Compound	Space group	Case	Functional	Result
NbHf3CN3	Amm2, No. 38	-1% biaxial strain parallel to (001)	r²SCAN	first-shell C bond distance (max.) 2.235 Å; ε_zz (z normal to the (001) plane) 0.426 %
Ge3Si2C	Cm, No. 8	-2% biaxial strain parallel to (001)	r²SCAN	first-shell C bond distance (max.) 2.024 Å; ε_zz (z normal to the (001) plane) 1.191 %
C18H4Cl4As4S4	P-1, No. 2	uniaxial strain ∥ [001]: +1.5%	r²SCAN+D3(BJ)	first-shell C bond distance (max.) 1.397 Å; average Poisson strain -0.572 %
monoclinic benzene (C6H6)	P21/c	at 3 GPa	HSE06+D3	first-shell C bond distance (max.) 1.081 Å; (V − V_0)/V_0 -17.32 %
C24H16S2	P2_1/c, No. 14	P = 1.5 GPa	HSE06+D3	first-shell C bond distance (max.) 1.492 Å; (V − V_0)/V_0 -9.220 %
C6H8I4Hg2N2	P-1	-	r²SCAN+D3(BJ)	first-shell C bond distance (max.) 1.486 Å
C13H10N4O5	C2, No. 5	+1.5% biaxial strain parallel to (010)	HSE06+D3	first-shell C bond distance (max.) 1.457 Å; ε_zz (z normal to the (010) plane) -0.993 %